Crystal	Space group	Case	Functional	Remark	Result
AuAs2OF11	P1, No. 1	middle impurity pair	r²SCAN	doubtful: it includes the strain energy of another functional's geometry	pairwise interaction energy ΔE_int (positive = repulsive) -0.036 eV
Sr2GdO4 (010)	Pbam, No. 55	15.1 Å thick film	GGA-PBEsol	-	D(E) averaged from about 0.2 eV below to about 0.2 eV above EF 0.550 states/eV per atom; spin polarization P close to the Fermi level 99.86 %; maximum local spin moment 6.616 Bohr magnetons
Sc3VRu4	P4/mmm, No. 123	substitutional Zr on the Sc site (14-fold site), on 1 of 12 sublattice sites	HSE	doubtful	D(E) averaged from about 0.4 eV below to about 0.4 eV above EF 0.321 states/eV per atom
Ag11AuSn4	Pm, No. 6	far configuration	r²SCAN	-	minimum distance between the two gold atoms 5.146 Å